Within r²SCAN+rVV10 with HSE06 band edges, the W5Si3 (100) [I4/mcm]/SiC (100) [F-43m] contact (remark: this method failed a lab check: a barrier's change between two metals on one substrate) is found to have an n-SBH of 0.371 eV and a p-SBH of 1.85 eV. I41/amd WB(001) on C2/m MnPS3(001) was studied in r²SCAN+rVV10 (remark: this method failed a lab check: work of separation), where its separation work equals 1.24 J/m². Pd (111)/BaO (110) was studied in r²SCAN+rVV10, where its vertical distance across the interface equals 2.32 Å. Pm-3m K3AuO(110) on Fd-3m Si(110) was studied in r²SCAN+rVV10, where its separation work equals 1.75 J/m², its shortest nearest-neighbor distance across the interface equals 1.64 Å and its interface dipole equals -3.79 eV. In(101) on LaPO4(010) (monazite structure) was studied in r²SCAN+rVV10 with HSE06 band edges, where its n-SBH equals 3.10 eV. InGaAs (In fraction 0.125)/In0.1875Al0.375Ga0.4375As (substrate: InP(001)) was studied in HSE06+SOC, where its barrier height for electrons going from In0.125Ga0.875As to In0.1875Al0.375Ga0.4375As equals 0.342 eV, its barrier height for holes going from In0.125Ga0.875As to In0.1875Al0.375Ga0.4375As equals 0.252 eV, its computed band gap of In0.125Ga0.875As equals 0.616 eV and its computed band gap of In0.1875Al0.375Ga0.4375As equals 1.21 eV. In (110) [I4/mmm] on top of VB2 (10-12) [P6/mmm], lattice match 4 was studied in r²SCAN+rVV10, where its separation work equals 2.44 J/m², its shortest nearest-neighbor distance across the interface equals 2.63 Å and its work function of In minus that of VB2 equals 0.278 eV. Within r²SCAN+rVV10 with HSE06 band edges, Fm-3m PbTe(100) on Fm-3m LuN(100) is found to have a barrier height for holes going from PbTe to LuN of -0.288 eV and a barrier height for electrons going from LuN to PbTe of -0.967 eV. the SnO2 (100) [P42/mnm]/PdS (110) [P42/m] interface, lattice match 2 was studied in r²SCAN+rVV10 with HSE06 band edges, where its barrier height for holes going from SnO2 to PdS equals -1.53 eV and its barrier height for electrons going from PdS to SnO2 equals 0.437 eV. Pbam Ru5Si3(010) on R-3 MgTiO3(01-12) was studied in r²SCAN+rVV10 (remark: this method failed a lab check: work of separation), where its separation work equals 1.36 J/m². I4/mmm Cs2HgO2(001) on Fd-3m Ge(100) was studied in r²SCAN+rVV10 with HSE06 band edges, where its barrier height for holes going from Cs2HgO2 to Ge equals -0.721 eV and its barrier height for electrons going from Ge to Cs2HgO2 equals 2.02 eV. P21/m Ta2Se3(10-1) on P-3m1 Pr2O2Se(0001) was studied in r²SCAN+rVV10, where its shortest nearest-neighbor distance across the interface equals 1.93 Å and its interface dipole equals 1.53 eV. Fm-3m Cu(100) on P-1 CaGe2O5(10-1) was studied in r²SCAN+rVV10, where its shortest nearest-neighbor distance across the interface equals 1.92 Å and its interface dipole equals -1.57 eV. Within r²SCAN+rVV10 with HSE06 band edges, Fm-3m Au(100) on Immm Rb2PtS2(011) (remark: this method failed a lab check: a barrier's change between two metals on one substrate) is found to have an n-SBH of 1.54 eV and a p-SBH of 0.872 eV. Within r²SCAN, MgOSr3 (Pm-3m, cubic) is found to have a mass of Mg taken up in step 1 relative to initial sample mass of 24.1 %. Ag (111) [Fm-3m] on top of Ag2BaGeS4 (110) [I-42m], lattice match 3 was studied in r²SCAN+rVV10 (remark: this method failed a lab check: work of separation), where its separation work equals 1.02 J/m². Fd-3m YRh2(111) on P63/mmc Zn(0001) was studied in r²SCAN+rVV10, where its separation work equals 3.15 J/m², its shortest nearest-neighbor distance across the interface equals 2.50 Å and its work function of YRh2 minus that of Zn equals -0.830 eV. F-43m AlSb(110) on P-4m2 Ga2AsP(112) [zincblende (110)] was studied in r²SCAN+rVV10 with HSE06 band edges, where its barrier height for holes going from AlSb to Ga2AsP equals 0.0970 eV and its barrier height for electrons going from Ga2AsP to AlSb equals -0.109 eV. YMg (111) [Pm-3m] on top of B6O (0001) [R-3m] was studied in r²SCAN+rVV10 (remark: this method failed a lab check: work of separation), where its separation work equals 3.97 J/m². a vertical PtS2/WTeSe heterostructure of monolayers was studied in r²SCAN+rVV10, where its binding energy per unit area equals 16.1 meV/Å², its d_interlayer equals 3.40 Å and its interface dipole equals 0.0606 eV. RuAl (111) [Pm-3m] on top of Er (0001) [P63/mmc] was studied in r²SCAN+rVV10, where its separation work equals 4.87 J/m², its shortest nearest-neighbor distance across the interface equals 2.46 Å and its work function of RuAl minus that of Er equals 0.988 eV. Within r²SCAN+rVV10 with HSE06 band edges, the ZnO2H2 (101) [P212121]/ZnO (10-10) [P63mc] interface is found to have a barrier height for holes going from ZnO2H2 to ZnO of -1.02 eV and a barrier height for electrons going from ZnO to ZnO2H2 of 1.38 eV. Within r²SCAN+rVV10 with HSE06 band edges, the Au (111) [Fm-3m]/Ca2Al2O5 (010) [Ima2] contact (remark: this method failed a lab check: a barrier's change between two metals on one substrate) is found to have an n-SBH of 2.76 eV and a p-SBH of 2.53 eV. Within r²SCAN, BiO2Pr2 (I4/mmm, tetragonal) (partner: Mg(0001), face: (0 0 1)) is found to have a r2SCAN work of adhesion to Mg(0001) of 1.25 J/m² and a r2SCAN wetting ratio with Mg(0001) of 1.027. Hg0.5625Cd0.4375S0.75Se0.25/HgCdSe (Hg fraction 0.1875) (substrate: InP(001)) was studied in HSE06+SOC, where its barrier height for electrons going from Hg0.5625Cd0.4375S0.75Se0.25 to Hg0.1875Cd0.8125Se equals 0.308 eV, its barrier height for holes going from Hg0.5625Cd0.4375S0.75Se0.25 to Hg0.1875Cd0.8125Se equals -0.208 eV, its computed band gap of Hg0.5625Cd0.4375S0.75Se0.25 equals 0.860 eV and its computed band gap of Hg0.1875Cd0.8125Se equals 0.959 eV. MoSi2 (001) [I4/mmm] on top of KZnF3 (100) [Pm-3m] was studied in r²SCAN+rVV10 (remark: this method failed a lab check: work of separation), where its separation work equals 1.11 J/m². Within r²SCAN+rVV10, I41/amd Sn(101) on P6/mmm MgB2(10-11) is found to have a separation work of 1.46 J/m², a shortest nearest-neighbor distance across the interface of 2.36 Å and a work function of Sn minus that of MgB2 of 0.423 eV. NiAl (110) [Pm-3m] on top of Ba2ZnN2 (001) [I4/mmm] was studied in r²SCAN+rVV10 (remark: this method failed a lab check: work of separation), where its separation work equals 1.01 J/m². Within r²SCAN+rVV10 with HSE06 band edges, Fd-3m MgSc2S4(100) on I-4 Cu2ZnSnS4(001) is found to have a barrier height for holes going from MgSc2S4 to Cu2ZnSnS4 of -1.66 eV and a barrier height for electrons going from Cu2ZnSnS4 to MgSc2S4 of -0.383 eV. Within r²SCAN+rVV10, CdP2 (010) [Pna21] on top of HfO2 (10-1) [P21/c] is found to have a separation work of 0.610 J/m², a shortest nearest-neighbor distance across the interface of 2.20 Å and an interface dipole of 0.504 eV. Within r²SCAN+rVV10 with HSE06 band edges, the Zn3P2 (001) [P42/nmc]/ZnSe (100) [F-43m] interface is found to have a barrier height for holes going from Zn3P2 to ZnSe of 0.789 eV and a barrier height for electrons going from ZnSe to Zn3P2 of -0.381 eV. Within r²SCAN+rVV10, InP (100) [F-43m] on top of Ga2O3 (100) [C2/m] is found to have a separation work of 0.656 J/m², a shortest nearest-neighbor distance across the interface of 2.24 Å and an interface dipole of -0.0149 eV.